Calculations on neutral interstitial C (C_{i}) in NiHfP2 in P4/nmm (32-site supercell, all Δμ = 0 relative to the elemental phases) with r²SCAN+SOC yield a formation energy E_f of 3.49 eV.

With HSEsol, we obtain for a sheet of Hf3TiSe8 in P2/m (1 layer) (remark: doubtful: this k-mesh is coarse for a metal) an EA of 5.12 eV.

With r²SCAN+SOC, we obtain for substitutional Sn on the Si site (SnSi) (5-fold site) in SrPdSi3 in I4mm (1 of 27 replaced) (remark: doubtful: it includes the strain energy of another functional's geometry) a substitutional energy of 0.24 eV.

With MS-B86bl, we obtain for a (010) surface slab of Hf3Pt2PdZnIn2 (~13 Å thick ({10-10} of the parent hexagonal lattice), outermost In replaced by Tl) a density of states N(E) averaged over approximately EF ± 0.2 eV of 0.655 states/eV per atom.

With BEEF-vdW, we obtain for a neutral vacancy on the Ge sublattice (VGe) (site 10 of 12) in SnGe6Si in Cm (48-site supercell, all Δμ = 0 relative to the elemental phases) (remark: doubtful: it includes the strain energy of another functional's geometry) a formation energy E_f of 0.07 eV.

Calculations on Mg2AgInS4 in Cm with r²SCAN yield a volume of 23.6 Å3/atom.

Calculations on SrS2O6 (strontium dithionate) in R3 with r²SCAN yield a calculated energy gap of 6.19 eV.

With HSE, we obtain for substitutional Ge on the Si site (GeSi) in LaRu2Si2N in I4/mmm (5.56% Ge substitution) a density of states N(E) averaged over approximately EF ± 0.4 eV of 0.184 states/eV per atom.

Calculations on VMo2 in C2/m with MGGAC yield a density of states N(E) averaged over approximately EF ± 0.2 eV of 0.536 states/eV per atom.

With r²SCAN+rVV10, we obtain for a neutral V vacancy (site 1 of 2) in V2CGe in R3m (28-atom cell, from the pure elements) (remark: doubtful: it includes the strain energy of another functional's geometry) a formation energy E_f of 2.87 eV.

With HISS, we obtain for neutral interstitial H (H_{i}) in Nb14WZn in P4/mmm (32-atom simulation cell) a density of states N(E) averaged over approximately EF ± 0.4 eV of 0.793 states/eV per atom.

With HLE17, we obtain for a sheet of CaMgSbI an EA of 4.38 eV.

With MS0, we obtain for the AuAg4Al (010) surface in Cmmm (12.5 Å thick film) (remark: doubtful: the k-mesh, or the interpolation on it, may be too coarse) a WF of 4.32 eV.

With r²SCAN, we obtain for Ti2VB2 in P4/mbm a unit-cell parameter a of 5.931 Å and a unit cell dimension c of 3.160 Å.

With r²SCAN+D3(BJ), we obtain for SnS2 (tin(IV) sulfide) in R-3m (remark: doubtful) a harmonic average of the effective mass of holes over crystal directions of 1.314 m₀.

With v2-sregTM, we obtain for neutral interstitial O (O_{i}) in VGe2 (vanadium digermanide) in I4/mmm (27-atom simulation cell) a density of states N(E) averaged over approximately EF ± 0.4 eV of 0.468 states/eV per atom.

Calculations on Hf7Nb12Mo2W7C21 in P1 (middle pair) with r²SCAN (remark: doubtful: the cells may differ in a second way, such as a distortion that only some of them made, so their differences needn't come from the stated change) yield a pair binding energy (negative = bound) of 0.944 eV.

With HSE, we obtain for S substituting for O (site 1 of 4) in CsB2TaO6 in Pmn21 (1 in 24) a unit-cell parameter a of 7.476 Å, a b of 4.250 Å, a unit cell dimension c of 9.763 Å, a mean distance between the dopant and its 2 nearest neighbours of 2.445 Å and a change in average atomic volume of 5.838 %.

Calculations on the BaAsF (001) surface in Cmcm (6.5 Å thick film) with r²SCAN+SOC yield an ionization energy of 3.26 eV.

With r²SCAN+rVV10, we obtain for Zr3TaSe7Te in Cm a volume of 25.4 Å3/atom.

With HSE, we obtain for Ga5AlPAs5 in Cm a calculated max. energy gap near EF of 1.648 eV and a calculated energy of the lowest unoccupied state relative to the highest occupied state of 1.648 eV.

With TASK, we obtain for an ultrathin sheet of Al2Se5 in C2/m (4 layers thick) a harmonic average of the effective mass of holes over crystal directions of 0.758 m₀.

Calculations on a neutral O interstitial in Li14P2N6O3 in P-3 (25-atom cell) with PBEsol+D3(BJ) yield a calculated max. energy gap near EF of 3.868 eV and a calculated energy of the lowest unoccupied state relative to the highest occupied state of 3.868 eV.

With SevenNet-0 (machine-learned potential), we obtain for GdSeO3Cl in Pnma a formation energy per atom of -2.07 eV atom⁻¹.

Calculations on the LiAgMoO4 (100) surface in I-4 (12.6 Å thick film) with HSE yield an ionization energy of 8.06 eV.

Calculations on a (100) surface slab of Sc2Se (around 7 angstroms thick, outermost scandium swapped out for lutetium) with r²SCAN yield a WF of 3.38 eV.

With GGA-PBEsol, we obtain for CsK2Sb (potassium cesium antimonide) in Fm-3m a volume of 39.1 Å3/atom.

Calculations on substitutional Cu on the Pd site (CuPd) in TaPd2 in Immm (1 of 18 replaced) with r²SCAN yield a substitutional energy of 0.72 eV.

Calculations on the Fe2CoPtNi2 (110) surface in P4mm (5.5 Å thick film) with GGA-PBEsol yield a density of states N(E) averaged over approximately EF ± 0.2 eV of 1.147 states/eV per atom and a maximum site-projected spin moment of 3.014 μB.

Calculations on a (110) film of Ba4Mg5Y (about 12 Å thick (on the ordered crystal's own axes)) with r²SCAN yield a WF of 2.49 eV.

Calculations on a neutral O interstitial in Pd9AgBi2 in P4/mmm (24-atom cell) with HSE yield a density of states N(E) averaged over approximately EF ± 0.4 eV of 0.418 states/eV per atom.

In experiments on Al (Fm-3m), the mean surface energy is 1.14 J/m² (at 23-32% of melting temperature, possibly oxidized surface, void annealing). Calculations on a (110) slab of Al (aluminum) in I4/mmm (22.0 Å thick film) with r²SCAN (remark: doubtful: it includes the strain energy of another functional's geometry) yield a specific surface energy of 1.12 J/m2.